DFT results

Compound  Symmetry  Case  Functional  Result
hexagonal ZnCuNb  P-6m2, No. 187  on the lattice of NbIrZn  r2SCAN  density of states within about 0.2 eV of the Fermi level 0.636 states/eV per atom; mean Fermi velocity 3.266 10⁵ m/s; Drude plasma energy (mean over directions) 4.307 eV; Drude plasma energy (along c) 6.137 eV; resistivity times mean free path, ρλ (mean over directions) 11.25 10⁻¹⁶ Ω m²; resistivity times mean free path, ρλ (in the basal plane) 21.28 10⁻¹⁶ Ω m²
NbRu2  P63/mmc  on the lattice of MoRu2  LDA  density of states within about 0.2 eV of the Fermi level 0.951 states/eV per atom
cubic PbCa3F8  Pm-3m, No. 221  -  PBEsol  electron effective mass 1.09 m_e
monoclinic Sb2Ti4O11  C2/m, No. 12  -  r2SCAN  electron effective mass 1.45 m_e